First-principles data

SrPtZn in P6̄m2, No. 187, In_Zn center, 1 in 8 by optB88-vdW (remark: doubtful: it includes the strain energy of another functional's geometry) => substitution energy E_sub 0.31 eV
Ba₃IrC₃N₃ in P6₃/m, No. 176, Rh_Ir center, 1 in 4 by HSE06 hybrid DFT => calculated largest Eg near the Fermi energy 1.003 eV, calculated ε(lowest unoccupied) − ε(highest occupied) 1.003 eV
ordered MgTe₀.₂₅S₀.₇₅ in Cm, No. 8 by DFT (PBEsol) => polycrystalline transverse sound velocity 2.374 km/s, θD from the mean sound velocity 272.6 K
BaMg₂O₃ in Immm, No. 71, (1 0 0)-oriented surface, 3.5 Å film by rigid-ion Morse (force field) => γ_surf 1.27 J/m2
Au₆In in R3̄, No. 148 by HSE06 hybrid DFT => calculated band gap 0.00 eV
CoNi₂Au₃Sn₆ in C2/m, No. 12, (1 0 0)-oriented surface, 19.0 Å film by r2SCAN meta-GGA => γ_surf 1.17 J/m2
SrMg₄Ag₂ in P4₂/mnm, No. 136, (0 0 1)-oriented surface, 6.8 Å film by HSE06 hybrid DFT => calculated band gap 0.00 eV
Ba₃SrPt₂O₉ in P3̄m1, No. 164, Ca_Ba center (9-fold site), 1 in 6 by DFT (PBEsol) => substitution energy E_sub 0.90 eV
Hf₄CuGa in P4/mcc, No. 124, (1 0 1)-oriented surface, 4.0 Å film by HSE06 hybrid DFT => average DOS within approximately ±0.2 eV of the Fermi level 0.585 states/eV per atom
Pt2Pd8Sn in P-1, neutral Pt vacancy, 33-atom cell by r2SCAN meta-GGA => average DOS within approximately ±0.4 eV of the Fermi level 1.112 states/eV per atom
Fr2SnI4 in I4/mmm, (100) surface, 9.2 Å film by r²SCAN+rVV10 (remark: doubtful: it includes the strain energy of another functional's geometry) => γ_surf 0.14 J/m2
Mn₂Fe₄PdNi₅ in P2/m, No. 10, V_Ni× center (next to 6 Fe, 2 Mn, 3 Ni and 1 Pd), 24-atom cell by HSEsol => average DOS within approximately ±0.4 eV of the Fermi level 0.382 states/eV per atom, near-EF spin polarization -41.51 %, net magnetic moment of the simulation cell (spin only) 46.65 μB, largest atomic spin magnetic moment 3.887 μB
Y₈As₄PSe₃ in R3̄m, No. 166, Asᵢ× center, 32-atom cell, from the pure elements by HSE06 hybrid DFT (remark: doubtful: it includes the strain energy of another functional's geometry) => defect formation energy 3.39 eV
Ag₃Al in C2/c, No. 15 by HSE06 hybrid DFT => average DOS within approximately ±0.4 eV of the Fermi level 0.250 states/eV per atom
ordered CdS₀.₃₇₅Se₀.₆₂₅ in P3m1, No. 156 by DD-PBE0 => calculated largest Eg near the Fermi energy 1.752 eV, calculated ε(lowest unoccupied) − ε(highest occupied) 1.752 eV
Te₂Se in R3m, No. 160 by HSE06+D3(BJ) => calculated minimum direct band gap 0.968 eV, directionally averaged hole effective mass (harmonic mean) 0.324 m_0
ScIrO₄ in P2₁/c, No. 14, (0 0 1)-oriented surface, 3.5 Å film by WC (remark: doubtful: it includes the strain energy of another functional's geometry) => γ_surf 1.24 J/m2
Sb₃AsSe₆ in P2₁/m, No. 11, 2D sheet, 2 layers by r²SCAN+D3(BJ) => energy of cleavage 0.49 J/m2
Y₂Ru₃CoSi₄ in P4̄m2, No. 115 by DFT (PBEsol) => average DOS within approximately ±0.4 eV of the Fermi level 0.504 states/eV per atom
InSnI₃ in C2/m, No. 12, (1 1 0)-oriented surface, 8.6 Å film by HSE06 hybrid DFT => calculated minimum direct band gap 2.727 eV
Nb₄WSi₃ in I4/mcm, No. 140, (1 0 1)-oriented surface, 9.0 Å film by HSE06 hybrid DFT => work function φ 4.08 eV
InGa₂AlO₆ in C2/c, No. 15, (0 0 1)-oriented surface, 7.8 Å film by HSE06 hybrid DFT => calculated minimum direct band gap 2.953 eV
Pd₄Au₃Sn in I4/mmm, No. 139, (1 0 0)-oriented surface, 10.4 Å film by HSE12s => calculated band gap 0.00 eV
ordered Si₀.₅Ge₀.₁Sn₀.₄ in I4̄m2, No. 119, Al_Si center (site 3 of 3), 1 in 15 by PET-MAD-S 1.6 (machine-learned potential) => substitution energy E_sub 0.00 eV